Calculated properties

Crystal  Symmetry  Case  Method  Remark  Result  lab value
half-Heusler ZrPdGe(110)  -  4.3 Å film  DFT-PBEsol  -  ionization potential 4.0 eV  -
Ni3Fe  Cm  neutral Ni vacancy (site 2 of 4), 32-atom cell  DFT-r2SCAN  -  average DOS within approximately ±0.4 eV of the Fermi level 0.849 states/eV per atom; spin polarization ratio near the Fermi energy -67.10 %; M_tot per cell 39.97 μ_B; highest spin magnetic moment among all atomic sites 3.111 μ_B  -
YB  R-3m  Ga at the B position, 1 in 14  DFT-PBEsol  -  average DOS within approximately ±0.4 eV of the Fermi level 0.733 states/eV per atom  -
ramsdellite titanium(IV) oxide  Pnma  -  MS2  doubtful: it includes the strain energy of another functional's geometry  heat of formation -3.2 eV atom⁻¹  TiO2 (phase not stated): formation enthalpy -939.7 kJ/mol (298.15 K)